Calculated properties

crystal & symmetry & method & remark & energy of formation [eV/atom] \\
\hline
Ca2Cu3Ga & Cm & PBEsol & - & -0.21 \\
TaNb2N3 & P4/mmm & HSE06 & - & -0.66 \\
VTiRh6 & P4/mmm & optB86b-vdW & - & -0.52 \\
Mg3Ir2RhSn3 & P-62m & PBEsol & - & -0.40 \\
Cd3Te2Cl2 & I213 & PBEsol+D3 & - & -0.70 \\
MgSn5 & P-6m2 & PBEsol+D3 & - & -0.05 \\
Ge3S3Se2Te & P3m1 & r2SCAN+rVV10 & - & -0.19 \\
BaPd2Ga & R-3m & LDA & - & -0.67 \\
NbTaW2Si2 & Fmm2 & WC & doubtful: it includes the strain energy of another functional's geometry & -0.38 \\
trizirconium tetranitride & C2/m & AM05 & doubtful: it includes the strain energy of another functional's geometry & -1.84 \\
W2TiMoSe8 & Pmm2 & r2SCAN+rVV10 & - & -0.75 \\
Ba2Sc2O5 & C2/m & LDA & doubtful: it includes the strain energy of another functional's geometry & -3.49 \\
ordered LaP0.75Sb0.25 & Cmmm & PET-OMat-S (machine-learned potential) & - & -1.47 \\
AlLaNi2As2 & P-3m1 & HSE06 & - & -0.90 \\
CaNi2Si & Pmmn & PET-OMat-S (machine-learned potential) & - & -0.53 \\
Al4BAs5 & R3m & r2SCAN & - & -0.39 \\